{"formula": "Y2Sc", "sg": "Cmcm", "xc": "SG4", "V/N [A^3/atom]": 29.0}
{"formula": "Fe2AlSi", "sg": "P4/mmm", "case": "-3.6% biaxial strain in the (100) plane", "xc": "HSE06 hybrid DFT", "V/N [A^3/atom]": 10.1}
{"formula": "Pb2AlTaO6", "sg": "P4/mmm", "xc": "r2SCAN meta-GGA", "V/N [A^3/atom]": 12.2}
{"formula": "SrPdSb", "sg": "P-6m2", "xc": "GGA-PBEsol", "V/N [A^3/atom]": 26.2}